First-principles data

Formula; Symmetry; Case; Functional; Remark; Energy relative to the P-43m order [meV/atom]
ScB3N4; Amm2; Ima2 order; LDA; doubtful: a label or description may not fit the structure that was computed; -183.3
NaAu3ZrTe4 (sodium gold zirconium telluride); P-42m; -; PBEsol; -; 115.1